Simulation summary

With DFT (PBEsol), we obtain for a substitutional zinc impurity at the beryllium site in bromellite (BeO) (electrically neutral) a distance between Zn and its 3 nearest O neighbours of 1.87 angstrom, a stretching force constant between zinc and each of its 3 nearest oxygen atoms of 12.2 eV/Å², a separation between zinc and its 4th closest neighboring oxygen atom of 1.88 angstrom and a k_stretch(Zn–O) for the 4th nearest O of 11.4 eV/Å².

With DFT (r2SCAN), we obtain for the zinc interstitial in α-Al₂O₃ (space group R3̄c) (net charge +2 e) a distance between Zn and its 6 nearest O neighbours of 1.99 angstrom, a stretching force constant between zinc and each of its 6 nearest oxygen atoms of 6.7 eV/Å², a distance between Zn and its 2 nearest Al neighbours of 2.26 angstrom and a stretching force constant between zinc and each of its 2 nearest aluminum atoms of 10.3 eV/Å².